First-principles data

With r²SCAN+rVV10, we obtain for NaCl-type MgO supercell (16 f.u.) with 2 Sc substituting for Mg and 2 N substituting for O (lowest arrangement found, stress-free, space group Fmmm, pseudocubic axes a ≤ b ≤ c) (remark: this method missed its lab check) a soft-mode frequency (E ∥ a) of 387 cm⁻¹, a soft-mode frequency along the b axis of 344 cm⁻¹, a soft-mode frequency along the c axis of 344 cm⁻¹, a soft-mode dielectric strength normalised to the sum over all polar phonons (E ∥ a) of 0.66, a soft-mode fraction of the ionic dielectric constant along b of 0.15 and a Δε_soft/ε_ion along c of 0.15.
Calculations on Ruddlesden-Popper Sr5Ti4O13 with 2 Pb for Sr in 2 formula units (lowest arrangement found, stress-free, space group P-1, the ideal Ruddlesden-Popper cell's axes a ≤ b) with LDA (remark: the same calculation in r2SCAN+rVV10 missed its lab check) yield a soft-mode frequency (E ∥ a) of 90 cm⁻¹, a soft-mode frequency along the b axis of 59 cm⁻¹, a soft-mode frequency along the c axis of 68 cm⁻¹, a soft-mode dielectric strength normalised to the sum over all polar phonons (E ∥ a) of 0.54, a soft-mode fraction of the ionic dielectric constant along b of 0.11 and a Δε_soft/ε_ion along c of 0.21.
With r²SCAN+rVV10, we obtain for perovskite-phase CaTiO₃ with Sr occupying 1 of the Ca sites and Hf occupying 1 of the Ti sites in 8 formula units (one quasirandom arrangement, vanishing stress tensor, sp. gr. P1, pseudocubic directions labeled so that a ≤ b ≤ c) (remark: this method missed its lab check; the perovskite cell's tilts and polarity may come from its cation order; the cell is polar, so this may be a frozen ferroelectric's response) a soft-mode frequency (E ∥ a) of 49 cm⁻¹, a soft-mode frequency along the b axis of 105 cm⁻¹, a soft-mode frequency along the c axis of 105 cm⁻¹, a soft-mode dielectric strength normalised to the sum over all polar phonons (E ∥ a) of 0.61, a soft-mode fraction of the ionic dielectric constant along b of 0.34 and a Δε_soft/ε_ion along c of 0.20.
With r²SCAN+rVV10, we obtain for perovskite SrZrO3 with 1 Sr vacancy and 1 O vacancy in 8 formula units (lowest arrangement found, stress-free, space group Pm, pseudocubic axes a ≤ b ≤ c) (remark: this method missed its lab check) a soft-mode frequency (E ∥ a) of 221 cm⁻¹, a soft-mode frequency along the b axis of 223 cm⁻¹, a soft-mode frequency along the c axis of 216 cm⁻¹, a soft-mode dielectric strength normalised to the sum over all polar phonons (E ∥ a) of 0.11, a soft-mode fraction of the ionic dielectric constant along b of 0.14 and a Δε_soft/ε_ion along c of 0.24.
With PBEsol, we obtain for the Ruddlesden-Popper form of Ca₄Hf₃O₁₀ (+2% biaxially strained (001) film, P21/c structure, axes as in the high-symmetry RP parent cell, a ≤ b) (remark: the same calculation in r2SCAN+rVV10 missed its lab check; the Ruddlesden-Popper cell can't hold tilts that may lower it; r2SCAN+rVV10 missed a lab check of how strain shifts anatase's soft mode) a soft-mode frequency (E ∥ a) of 152 cm⁻¹, a soft-mode frequency along the b axis of 152 cm⁻¹, a soft-mode frequency along the c axis of 120 cm⁻¹, a soft-mode dielectric strength normalised to the sum over all polar phonons (E ∥ a) of 0.16, a soft-mode fraction of the ionic dielectric constant along b of 0.16 and a Δε_soft/ε_ion along c of 0.15.
Calculations on perovskite-type BaTiO₃ incorporating 1 Sc on the Ti sublattice and 1 H in the interstices per 8 formula units (lowest-energy configuration found, zero stress, space group P1, pseudocubic axes with a ≤ b ≤ c) with PBEsol (remark: the same calculation in r2SCAN+rVV10 missed its lab check; the cell is polar, so this may be a frozen ferroelectric's response) yield a soft-mode frequency (E ∥ a) of 119 cm⁻¹, a soft-mode frequency along the b axis of 144 cm⁻¹, a soft-mode frequency along the c axis of 159 cm⁻¹, a soft-mode dielectric strength normalised to the sum over all polar phonons (E ∥ a) of 0.18, a soft-mode fraction of the ionic dielectric constant along b of 0.14 and a Δε_soft/ε_ion along c of 0.21.
Calculations on a (001)-stacked superlattice of perovskite-structured BaTiO₃ and BaSnO₃ (3 and 1 cation planes in turn, stress-free, space group Amm2, pseudocubic axes a ≤ b) with LDA (remark: the same calculation in r2SCAN+rVV10 missed its lab check; the cell is polar, so this may be a frozen ferroelectric's response; its symmetry isn't settled) yield a soft-mode frequency (E ∥ a) of 169 cm⁻¹, a soft-mode frequency along the b axis of 169 cm⁻¹, a soft-mode frequency along the c axis of 156 cm⁻¹, a soft-mode dielectric strength normalised to the sum over all polar phonons (E ∥ a) of 0.13, a soft-mode fraction of the ionic dielectric constant along b of 0.13 and a Δε_soft/ε_ion along c of 0.22.
With r²SCAN+rVV10, we obtain for anatase TiO₂ co-doped with 1 In substituting for Ti and 1 interstitial Li per 16 formula units (most stable configuration found, fully relaxed, Pm symmetry, ideal anatase axes, a ≤ b) (remark: this method missed its lab check; functionals give different space groups; the cell is polar, so this may be a frozen ferroelectric's response) a soft-mode frequency (E ∥ a) of 58 cm⁻¹, a soft-mode frequency along the b axis of 25 cm⁻¹, a soft-mode frequency along the c axis of 315 cm⁻¹, a soft-mode dielectric strength normalised to the sum over all polar phonons (E ∥ a) of 0.14, a soft-mode fraction of the ionic dielectric constant along b of 0.82 and a Δε_soft/ε_ion along c of 0.23.
Calculations on perovskite-phase SrTiO₃ with Na occupying 1 of the Sr sites and Ta occupying 1 of the Ti sites in 8 formula units (single SQS, zero stress, space group Cm, pseudocubic a ≤ b ≤ c) with LDA (remark: the same calculation in r2SCAN+rVV10 missed its lab check; the cell is polar, so this may be a frozen ferroelectric's response; its symmetry isn't settled; omits the quantum motion that keeps real SrTiO3 non-polar) yield a soft-mode frequency (E ∥ a) of 77 cm⁻¹, a soft-mode frequency along the b axis of 24 cm⁻¹, a soft-mode frequency along the c axis of 24 cm⁻¹, a soft-mode dielectric strength normalised to the sum over all polar phonons (E ∥ a) of 0.48, a soft-mode fraction of the ionic dielectric constant along b of 0.13 and a Δε_soft/ε_ion along c of 0.13.
Calculations on perovskite BaZrO₃ with 1 Zn substituting for Zr and 1 O vacancy per 8 formula units (most stable configuration found, fully relaxed, monoclinic Cm, pseudocubic a ≤ b ≤ c) with r²SCAN+rVV10 (remark: this method missed its lab check; the cell is polar, so this may be a frozen ferroelectric's response; its symmetry isn't settled) yield a soft-mode frequency (E ∥ a) of 127 cm⁻¹, a soft-mode frequency along the b axis of 127 cm⁻¹, a soft-mode frequency along the c axis of 86 cm⁻¹, a soft-mode dielectric strength normalised to the sum over all polar phonons (E ∥ a) of 0.07, a soft-mode fraction of the ionic dielectric constant along b of 0.07 and a Δε_soft/ε_ion along c of 0.22.
Calculations on anatase TiO₂ co-doped with 1 In substituting for Ti and 1 interstitial H per 16 formula units (most stable configuration found, fully relaxed, Pm symmetry, ideal anatase axes, a ≤ b) with PBEsol (remark: the same calculation in r2SCAN+rVV10 missed its lab check; the cell is polar, so this may be a frozen ferroelectric's response) yield a soft-mode frequency (E ∥ a) of 52 cm⁻¹, a soft-mode frequency along the b axis of 224 cm⁻¹, a soft-mode frequency along the c axis of 297 cm⁻¹, a soft-mode dielectric strength normalised to the sum over all polar phonons (E ∥ a) of 0.25, a soft-mode fraction of the ionic dielectric constant along b of 0.38 and a Δε_soft/ε_ion along c of 0.20.
With LDA, we obtain for La/Li-substituted CaTiO₃ in the perovskite structure (1 Ca-site La and 1 Ca-site Li per 8 f.u.) (lowest in energy of the configurations tested, no applied stress, space group Pm, referred to pseudocubic axes a ≤ b ≤ c) (remark: the same calculation in r2SCAN+rVV10 missed its lab check; the perovskite cell's tilts and polarity may come from its cation order; the cell is polar, so this may be a frozen ferroelectric's response) a soft-mode frequency (E ∥ a) of 109 cm⁻¹, a soft-mode frequency along the b axis of 108 cm⁻¹, a soft-mode frequency along the c axis of 246 cm⁻¹, a soft-mode dielectric strength normalised to the sum over all polar phonons (E ∥ a) of 0.10, a soft-mode fraction of the ionic dielectric constant along b of 0.34 and a Δε_soft/ε_ion along c of 0.20.
Calculations on perovskite CaTiO3 with 1 Sr for Ca and 1 Zr for Ti in 8 formula units (one quasi-random cell, stress-free, space group P1, pseudocubic axes a ≤ b ≤ c) with r²SCAN+rVV10 (remark: this method missed its lab check; the perovskite cell's tilts and polarity may come from its cation order; the cell is polar, so this may be a frozen ferroelectric's response) yield a soft-mode frequency (E ∥ a) of 78 cm⁻¹, a soft-mode frequency along the b axis of 85 cm⁻¹, a soft-mode frequency along the c axis of 109 cm⁻¹, a soft-mode dielectric strength normalised to the sum over all polar phonons (E ∥ a) of 0.24, a soft-mode fraction of the ionic dielectric constant along b of 0.33 and a Δε_soft/ε_ion along c of 0.12.
Calculations on anatase TiO₂ co-doped with 1 Be and 2 Sb on Ti sites per 16 formula units (most stable arrangement identified, P1 cell fully relaxed at 0 GPa, ideal anatase axis convention with a ≤ b) with LDA (remark: the same calculation in r2SCAN+rVV10 missed its lab check; the cell is polar, so this may be a frozen ferroelectric's response) yield a soft-mode frequency (E ∥ a) of 255 cm⁻¹, a soft-mode frequency along the b axis of 263 cm⁻¹, a soft-mode frequency along the c axis of 331 cm⁻¹, a soft-mode dielectric strength normalised to the sum over all polar phonons (E ∥ a) of 0.25, a soft-mode fraction of the ionic dielectric constant along b of 0.29 and a Δε_soft/ε_ion along c of 0.18.
Calculations on rutile-structured TiO₂ with Ti-site co-substitution of 1 Er and 1 Ta per 16-f.u. supercell (lowest-energy config. found, stress = 0, SG Cm, ideal rutile axes, a ≤ b) with PBEsol (remark: the same calculation in r2SCAN+rVV10 missed its lab check; the rutile cell can't hold a distortion that may lower it; functionals disagree on how polar it is; undoped rutile TiO2 comes out much too soft) yield a soft-mode frequency (E ∥ a) of 39 cm⁻¹, a soft-mode frequency along the b axis of 39 cm⁻¹, a soft-mode frequency along the c axis of 70 cm⁻¹, a soft-mode dielectric strength normalised to the sum over all polar phonons (E ∥ a) of 0.22, a soft-mode fraction of the ionic dielectric constant along b of 0.22 and a Δε_soft/ε_ion along c of 0.22.
With LDA, we obtain for anatase TiO₂ co-doped with 1 Al and 1 P on Ti sites per 16 formula units (most stable arrangement identified, P1 cell fully relaxed at 0 GPa, ideal anatase axis convention with a ≤ b) (remark: the same calculation in r2SCAN+rVV10 missed its lab check; the cell is polar, so this may be a frozen ferroelectric's response) a soft-mode frequency (E ∥ a) of 269 cm⁻¹, a soft-mode fraction of the ionic dielectric constant along b of 0.20 and a Δε_soft/ε_ion along c of 0.30.
Calculations on perovskite CaTiO₃ with 1 Ca replaced by Pb in a supercell of 8 formula units (unstressed, Pm symmetry, axes ordered a ≤ b ≤ c (pseudocubic)) with r²SCAN+rVV10 (remark: this method missed its lab check; the perovskite cell's tilts and polarity may come from its cation order; the cell is polar, so this may be a frozen ferroelectric's response) yield a soft-mode frequency (E ∥ a) of 75 cm⁻¹, a soft-mode frequency along the b axis of 83 cm⁻¹, a soft-mode frequency along the c axis of 109 cm⁻¹, a soft-mode dielectric strength normalised to the sum over all polar phonons (E ∥ a) of 0.65, a soft-mode fraction of the ionic dielectric constant along b of 0.31 and a Δε_soft/ε_ion along c of 0.42.
With r²SCAN+rVV10, we obtain for SrZrO₃ perovskite with 2 Nd on Sr sites and 1 strontium vacancy per 8 f.u. (lowest in energy of the configurations tested, no applied stress, space group Pm, referred to pseudocubic axes a ≤ b ≤ c) (remark: this method missed its lab check) a soft-mode frequency (E ∥ a) of 92 cm⁻¹, a soft-mode frequency along the b axis of 200 cm⁻¹, a soft-mode frequency along the c axis of 196 cm⁻¹, a soft-mode dielectric strength normalised to the sum over all polar phonons (E ∥ a) of 0.14, a soft-mode fraction of the ionic dielectric constant along b of 0.10 and a Δε_soft/ε_ion along c of 0.11.
With r²SCAN+rVV10, we obtain for perovskite BaZrO₃ with 6 Zr replaced by Hf in a supercell of 8 formula units (one special quasirandom structure relaxed to zero stress, space group P4/mmm, pseudocubic a ≤ b ≤ c) (remark: this method missed its lab check) a soft-mode frequency (E ∥ a) of 114 cm⁻¹, a soft-mode frequency along the b axis of 114 cm⁻¹, a soft-mode frequency along the c axis of 111 cm⁻¹, a soft-mode dielectric strength normalised to the sum over all polar phonons (E ∥ a) of 0.33, a soft-mode fraction of the ionic dielectric constant along b of 0.33 and a Δε_soft/ε_ion along c of 0.26.
With r²SCAN+rVV10, we obtain for perovskite-phase BaTiO₃ with Nb occupying 1 of the Ti sites and N occupying 1 of the O sites in 8 formula units (most stable configuration found, fully relaxed, monoclinic Cm, pseudocubic a ≤ b ≤ c) (remark: this method missed its lab check; the cell is polar, so this may be a frozen ferroelectric's response) a soft-mode frequency (E ∥ a) of 167 cm⁻¹, a soft-mode frequency along the b axis of 167 cm⁻¹, a soft-mode frequency along the c axis of 167 cm⁻¹, a soft-mode dielectric strength normalised to the sum over all polar phonons (E ∥ a) of 0.26, a soft-mode fraction of the ionic dielectric constant along b of 0.26 and a Δε_soft/ε_ion along c of 0.22.
With r²SCAN+rVV10, we obtain for In/Ta-substituted CaTiO₃ in the perovskite structure (1 Ti-site In and 1 Ti-site Ta per 8 f.u.) (lowest-energy configuration found, zero stress, space group P1, pseudocubic axes with a ≤ b ≤ c) (remark: this method missed its lab check; the cell is polar, so this may be a frozen ferroelectric's response) a soft-mode frequency (E ∥ a) of 79 cm⁻¹, a soft-mode frequency along the b axis of 94 cm⁻¹, a soft-mode frequency along the c axis of 79 cm⁻¹, a soft-mode dielectric strength normalised to the sum over all polar phonons (E ∥ a) of 0.40, a soft-mode fraction of the ionic dielectric constant along b of 0.17 and a Δε_soft/ε_ion along c of 0.33.
With LDA, we obtain for anatase TiO₂ co-doped with 4 Mg and 8 Sb on Ti sites per 12 formula units (most stable of the configurations considered, cell and ions relaxed without stress, Cm (No. 8), a ≤ b along the ideal anatase axes) (remark: the same calculation in r2SCAN+rVV10 missed its lab check) a soft-mode frequency (E ∥ a) of 274 cm⁻¹, a soft-mode frequency along the b axis of 266 cm⁻¹, a soft-mode frequency along the c axis of 429 cm⁻¹, a soft-mode dielectric strength normalised to the sum over all polar phonons (E ∥ a) of 0.12, a soft-mode fraction of the ionic dielectric constant along b of 0.30 and a Δε_soft/ε_ion along c of 0.27.